First-principles data

CaPb2Te3 (space group Immm), +0.5% uniaxial strain along [010]; r²SCAN; cell length a 4.589 Å; unit-cell edge length b 6.525 Å; c-axis lattice parameter 13.81 Å; theoretical density 6.725 g/cm3; average nearest-neighbor distance 3.233 Å; shortest Ca nearest-neighbour distance 3.211 Å
MgCd2Se3 (space group P3m1, trigonal); PBEsol (remark: doubtful); one-third of the trace of the high-frequency dielectric tensor 6.665; mean long-wavelength refractive index 2.582
ZnTl2CdF6 (space group P4/mmm), at 3 GPa; r²SCAN; average volume per atom 15 Å^3/atom
RbMnGeO4 (space group Pna21); r²SCAN; total magnetic moment per atom 0.0 μ_B/atom
Mo3NbW2Ag2 (space group Pmm2, orthorhombic), 3 GPa; SOGGA; average DOS within approximately ±0.2 eV of the Fermi level 0.894 states/eV per atom
In2GaS (space group Cmcm, orthorhombic), (010) in-plane biaxial strain of -2%; r²SCAN; distance from S to its farthest first-shell neighbor 2.849 Å; out-of-plane strain normal to (010) 1.469 %
MgZrPdHg (space group F-43m, cubic); r²SCAN; softest optical mode frequency at q = 0 (negative if unstable) 72.21 cm-1
In4AlAs3Sb2 (space group Imm2, orthorhombic); MS0 (remark: doubtful: it includes the strain energy of another functional's geometry); formation energy per atom -0.2 eV/atom
KCO2H (space group Cmcm, orthorhombic), (100) in-plane biaxial strain of -1%; PET-OMat-S (machine-learned potential); strain energy 0.335 meV per atom; ⟨σ∥⟩ (tension positive) -0.375 GPa
RhCoNi2Cu2 (space group Cm, monoclinic); PBEsol+DMFT; largest lasting magnetic moment of any d shell in the paramagnetic regime 1.180 Bohr magnetons; max. instantaneous d moment 1.722 Bohr magnetons; effective mass enhancement 2.276
Mg2Sc2Pd3Pt9 (space group Fmm2, orthorhombic); HSE06; average DOS within approximately ±0.4 eV of the Fermi level 0.630 states/eV per atom
GaSF (space group P3m1, trigonal); rVV10; theoretical electronic band gap 2.7 eV